Calculated properties

pair of neutral Os and Au atoms in vacuum, lowest state found, E(AB) − E(A) − E(B); scalar-relativistic CCSD(T) (remark: not checked against measurements; lacks spin-orbit coupling, which matters here; less sure, as one determinant describes the pair poorly); pair interaction energy at an interatomic distance of 2 Å 1.573 eV
amorphous HfO2 surface with an OH density of 6.7 nm⁻², reaction O-H* + Ru(tmm)(CO)3 → O-Ru(CO)3(tmm·H)* (Ru(tmm)(CO)3 = tricarbonyl(trimethylenemethane)ruthenium) at a full inhibitor layer of butylphosphonic acid (bound by BuPO3H2 + OH* → PC4H10O3* + H2O; 3.3 per nm²), at a gas pressure of 10 Pa, in a 1.19 nm² simulation cell; transition-state theory on ωB97M-V//r2SCAN+rVV10 (remark: not checked against measurements; a higher saddle may lie on the way; from a constrained structure, not a true saddle; one patch of a glass that a learned potential made; with estimated vibrations); log10 of the first-order rate constant for reaction of the adsorbed species, in s⁻¹, at 250 °C -14.2
reaction NH3* + Cl* → NH2* + HCl* on Ni-terminated δ-Ni2Si(100) (axes b < a < c); RPBE//rev-vdW-DF2 (remark: not checked against measurements); ΔE_rxn (species adsorbed separately) 1.27 eV
Co at the (11-24)[1-100] symmetric tilt grain boundary in hcp Ru, substituting for Ru, 1.55 solute atoms per nm²; LDA + Landauer transport (remark: the same calculation in r2SCAN missed its lab check on pure metals' clean boundaries; what a magnetic solute adds depends strongly on the functional; the functionals differ on the solute's moment; may not be converged; its magnetic state is unsure); impurity-induced excess boundary resistance (resistance × area) -0.011 fΩ m²; resistance-area product 0.724 fΩ m²; mean electron reflection probability 56.0 %; Landauer conductance per unit area 0.7744 ×10¹⁵ S/m²
rock salt AlN with B on 20.8% of the cation sites, stress-free, one quasi-random Al38B10N48 cell; r2SCAN+rVV10 (remark: not checked against measurements); a-axis lattice constant 4.051 Å
an isolated pair of neutral Cu and Sb atoms, lowest electronic state found, head-on collision, by centre-of-mass energy; scalar-relativistic MP2 (remark: not checked against measurements); closest-approach distance at 1 eV 1.849 Å; closest-approach distance at 3 eV 1.751 Å; closest-approach distance at 10 eV 1.570 Å; closest-approach distance at 30 eV 1.355 Å; closest-approach distance at 100 eV 1.100 Å; closest-approach distance at 300 eV 0.872 Å
(31-41) twin boundary of hexagonal close-packed Os; RPBE (remark: not checked against measurements); work of separation 4.94 J/m2
gaseous SF6, name: sulfur hexafluoride; PBE0-D3(BJ)//ωB97X-D3(BJ) (remark: this method's mean absolute error is over its lab check's limit); EA_ad 1.47 eV